Computed values

Crystal, Space group, Case, Functional, Remark, Result
magnesium monoxide, -, "complex formed by a substitutional boron impurity at the magnesium site and a substitutional fluorine impurity at the oxygen site, charge +1, spin 1/2, about Cs symmetry, nucleus: Mg with 6 O at 2.04 to 2.11 Å and 1 B at 2.54 Å, 2.54 Å from the atom with the most spin, mean of 2 alike", HSE06, -, quadrupole coupling eQVzz/h of ²⁵Mg -1.38 MHz; field-gradient asymmetry η 0.23; net spin on the atom (in its Voronoi cell) 0.006 electrons; net s spin on the atom (in its PAW sphere) 0.002 electrons
hafnium(IV) oxide, Pca21, "complex formed by a substitutional magnesium impurity at the hafnium site and a substitutional tantalum impurity at the hafnium site, charge -2, spin 1/2, about C1 symmetry, nucleus: Mg with 6 O at 2.12 to 2.30 Å, part of the defect, 3.65 Å from the atom with the most spin", r2SCAN on HSE06 geometries, the electron may be partly the host's own, quadrupole coupling eQVzz/h of ²⁵Mg -5.34 MHz; net spin on the atom (in its Voronoi cell) 0.000 electrons
3C-carborundum, F-43m, "substitutional magnesium impurity at the silicon site, 3C polytype, charge 0, spin 1, about C3v symmetry, nucleus: Mg with 4 C at 2.04 to 2.14 Å, part of the defect, 2.13 Å from the atom with the most spin", PBEsol on HSE06 geometries, -, quadrupole coupling eQVzz/h of ²⁵Mg -14.0 MHz; net spin on the atom (in its Voronoi cell) 0.091 electrons
ordered Hf0.5Zr0.5O2, Pc, "complex formed by a substitutional magnesium impurity at the hafnium site and a substitutional tungsten impurity at the hafnium site, polar orthorhombic phase, Hf and Zr in alternate (001) planes, charge -1, spin 1/2, about C1 symmetry, nucleus: Mg with 6 O at 2.07 to 2.26 Å, part of the defect, 3.64 Å from the atom with the most spin", r2SCAN on HSE06 geometries, "the sign means little, as η is near 1", quadrupole coupling eQVzz/h of ²⁵Mg -4.71 MHz
β-gallium sesquioxide, -, "complex formed by a substitutional magnesium impurity at the gallium site and a substitutional sulfur impurity at the oxygen site, charge 0, spin 1/2, on the O site with 3 Ga at a mean 1.91 Å and the Ga site with 6 O at a mean 2.00 Å, about C1 symmetry, nucleus: Mg with 5 O at 1.97 to 2.14 Å and 1 S at 2.55 Å, part of the defect, 2.55 Å from the atom with the most spin", PBEsol on HSE06 geometries, this charge is never the stable one, quadrupole coupling eQVzz/h of ²⁵Mg 6.10 MHz; net spin on the atom (in its Voronoi cell) 0.032 electrons
gallium monoarsenide, -, "complex formed by a substitutional magnesium impurity at the gallium site and a hydrogen interstitial, charge -1, spin 1/2, about Cs symmetry, nucleus: Mg with 1 H at 2.08 Å and 4 As at 2.53 to 2.58 Å, part of the defect, 2.08 Å from the atom with the most spin", DD-PBE0 on HSE06 geometries, this charge is never the stable one; not fully relaxed, quadrupole coupling eQVzz/h of ²⁵Mg 4.36 MHz; net spin on the atom (in its Voronoi cell) 0.026 electrons
monoclinic zirconium(IV) oxide, -, "complex formed by a substitutional hafnium impurity at the zirconium site and a substitutional magnesium impurity at the zirconium site, charge -1, spin 1/2, about C1 symmetry, nucleus: Mg with 6 O at 2.02 to 2.24 Å, part of the defect, 2.18 Å from the atom with the most spin", PBEsol on HSE06 geometries, this charge is never the stable one, quadrupole coupling eQVzz/h of ²⁵Mg 4.05 MHz; net spin on the atom (in its Voronoi cell) -0.003 electrons
alpha-Al2O3, R-3c, "Ge on Al's site next to Mg on Al's site, charge -1, spin 1/2, about C3 symmetry, nucleus: Mg with 6 O at 1.95 to 2.11 Å, part of the defect, 2.72 Å from the atom with the most spin", PBEsol on HSE06 geometries, this charge is never the stable one, quadrupole coupling eQVzz/h of ²⁵Mg 5.11 MHz; net spin on the atom (in its Voronoi cell) -0.001 electrons
aluminium nitride, -, "complex formed by a substitutional carbon impurity at the nitrogen site and a substitutional magnesium impurity at the aluminum site, charge -1, spin 1/2, about C3v symmetry, nucleus: Mg with 3 N at 2.01 to 2.02 Å and 1 C at 2.16 Å, part of the defect, 2.16 Å from the atom with the most spin", r2SCAN on HSE06 geometries, -, quadrupole coupling eQVzz/h of ²⁵Mg 14.0 MHz; net spin on the atom (in its Voronoi cell) 0.080 electrons
α-quartz GeO2, P3121, "Mg on Ge's site, charge +1, spin 3/2, about C2 symmetry, nucleus: Mg with 4 O at 1.90 to 1.97 Å, part of the defect, 1.97 Å from the atom with the most spin", HSE06, "a lower, rearranged state exists; the ground state is unsure", quadrupole coupling eQVzz/h of ²⁵Mg 7.52 MHz; field-gradient asymmetry η 0.02; net spin on the atom (in its Voronoi cell) -0.013 electrons; net s spin on the atom (in its PAW sphere) -0.006 electrons; net p spin on the atom (in its PAW sphere) -0.007 electrons
diamond (carbon), -, "complex formed by a substitutional beryllium dopant and a substitutional magnesium dopant, charge +1, spin 1/2, about Cs symmetry, nucleus: Mg with 1 Be at 1.91 Å and 8 C at 2.02 to 2.58 Å, part of the defect, 2.02 Å from the atom with the most spin", PBEsol on HSE06 geometries, -, quadrupole coupling eQVzz/h of ²⁵Mg -15.2 MHz; net spin on the atom (in its Voronoi cell) 0.049 electrons